DFT results

| Compound | Theory | Remark | Shortest adatom–N bond length at the saddle point of the hop with the lowest activation energy [angstrom] | Height above the topmost atom of the clean surface at the saddle point of the lowest-barrier hop [angstrom] | q_Bader(TS), lowest-barrier hop [e] | abs(μ_spin) on the adatom (Hirshfeld, easiest-hop saddle) [μ_B] |
|---|---|---|---|---|---|---|
| a single In adatom on bare TiN(100) | r2SCAN+rVV10 | the program warned about an electronic state | 2.68 | 2.26 | 0.06 | 0.00 |